Calculated properties

Calculations on LuInO2F2 in Pc with DFT-HSE06 (remark: doubtful: it includes the strain energy of another functional's geometry) yield an energy of mixing from InOF and LuOF in the P21/c structure of 20.26 meV/atom.